First-principles data

## slab model of the tetragonal ZrO₂ (100) surface (P42/nmc, free-standing, 8 cation layers), atomic oxygen chemisorbed as peroxide, 3 per side in each 37 Å² surface cell, axes of the 3.6 × 3.6 × 5.2 Å cell
r²SCAN+rVV10 results
remark: not checked against measurements; it may have no barrier to the lower form; only metastable
energy relative to the most stable structure found for this film: 49 meV per cation
absolute electrostatic potential energy difference between the vacuum regions on either side of the slab: 0.40 eV